{"formula": "HfPd₁₄Ag", "sg": "P4/mmm", "case": "V_Pd× defect (site 5 of 5), 32-atom cell", "xc": "DFT-r2SCAN", "electronic DOS in a window of about ±0.4 eV centered on the Fermi energy [states/eV per atom]": 1.028}
{"formula": "ordered PdGa₀.₂₅Al₀.₇₅", "sg": "R3", "case": "Al_Ga× defect, 32-atom cell", "xc": "DFT-r2SCAN", "electronic DOS in a window of about ±0.4 eV centered on the Fermi energy [states/eV per atom]": 0.262}
{"formula": "Mg4Sn3", "sg": "Immm", "case": "neutral Sn-on-Mg antisite (next to 7 Mg and 5 Sn), 35-atom cell", "xc": "DFT-PBEsol", "electronic DOS in a window of about ±0.4 eV centered on the Fermi energy [states/eV per atom]": 0.421}
{"formula": "Fe₃PtPdNi₃", "sg": "P4mm", "case": "Pt_Pd× defect, 32-atom cell", "xc": "DFT-HSE06", "electronic DOS in a window of about ±0.4 eV centered on the Fermi energy [states/eV per atom]": 0.353, "spin polarization P close to the Fermi level [%]": -54.37, "total spin magnetic moment of the cell [Bohr magnetons]": 51.19, "largest local spin magnetic moment μ_spin [Bohr magnetons]": 3.495}
{"formula": "TaB₂", "sg": "P3̄m1", "case": "Ni_Ta defect, 1 in 18", "xc": "DFT-PBEsol", "electronic DOS in a window of about ±0.4 eV centered on the Fermi energy [states/eV per atom]": 0.271}
{"formula": "Ba₃MnSb₂O₆", "sg": "P3̄", "xc": "DFT-r2SCAN", "electronic DOS in a window of about ±0.4 eV centered on the Fermi energy [states/eV per atom]": 0.195, "spin polarization P close to the Fermi level [%]": 18.08, "largest local spin magnetic moment μ_spin [Bohr magnetons]": 4.255}
{"formula": "PdZrWSe₆", "case": "As_Se defect (site 4 of 6) in a sheet, 1 in 18", "xc": "DFT-PBEsol", "electronic DOS in a window of about ±0.4 eV centered on the Fermi energy [states/eV per atom]": 0.286}
{"formula": "Ca₆AuAg", "sg": "I4/mmm", "xc": "DFT-HSE06", "electronic DOS in a window of about ±0.4 eV centered on the Fermi energy [states/eV per atom]": 0.732}
{"formula": "Pt2NiCu5", "sg": "Pbam", "case": "neutral Pt-on-Ni antisite, 32-atom cell", "xc": "SOGGA", "electronic DOS in a window of about ±0.4 eV centered on the Fermi energy [states/eV per atom]": 0.764}
{"formula": "CoAl₂", "sg": "P4/mmm", "case": "Pb_Al defect, 1 in 16", "xc": "optB88-vdW", "electronic DOS in a window of about ±0.4 eV centered on the Fermi energy [states/eV per atom]": 0.489}
{"formula": "ZrTiTa2Si8", "sg": "Amm2", "case": "neutral Ta vacancy, 36-atom cell", "xc": "DFT-HSE06", "electronic DOS in a window of about ±0.4 eV centered on the Fermi energy [states/eV per atom]": 0.249}
{"formula": "Ca2Rh3Ni", "sg": "R-3m", "xc": "HSE12", "electronic DOS in a window of about ±0.4 eV centered on the Fermi energy [states/eV per atom]": 0.493}
{"formula": "Hf6NbC7", "sg": "R-3m", "case": "neutral Hf vacancy (site 2 of 3), 42-atom cell", "xc": "DFT-r2SCAN", "electronic DOS in a window of about ±0.4 eV centered on the Fermi energy [states/eV per atom]": 0.260}
{"formula": "Pd2CuAs", "sg": "Fm-3m", "xc": "DFT-r2SCAN", "electronic DOS in a window of about ±0.4 eV centered on the Fermi energy [states/eV per atom]": 0.393}
{"formula": "Ba2CaPt7B2", "sg": "C2/m", "case": "neutral Pt-on-Ba antisite, 36-atom cell", "xc": "r2SCAN+SOC", "electronic DOS in a window of about ±0.4 eV centered on the Fermi energy [states/eV per atom]": 0.319}
{"formula": "Au5Sn", "sg": "R32", "case": "Sb substituting for Au (next to 9 Au and 3 Sn), 1 in 20", "xc": "SG4", "remark": "doubtful", "electronic DOS in a window of about ±0.4 eV centered on the Fermi energy [states/eV per atom]": 0.284}